First-principles data

According to HSE12s, GaPt2PdSc4 (space group R-3m) has a volume of 18.1 Å³/atom.
At the rVV10 level, carbon disulfide (space group P4_2/mnm) shows a lowest optical phonon at the zone centre (negative if imaginary) of 60.05 cm⁻¹.